r²SCAN ΔSCF predicts that a metal with a share of the trapped electrons at interstitial H (charge -1; with two electrons trapped on metals) in amorphous In-Zn oxide (In:Zn = 1:3) (remark: not checked against measurements; a learned potential made the glass; most sites may ionize in a larger cell; some sites include a lasting rearrangement of the glass; most sites are probably less stable than at charge +1) has a Zn 2p binding energy shift scatter (1σ, 20 sites where the selected atom is Zn) of 0.30 eV.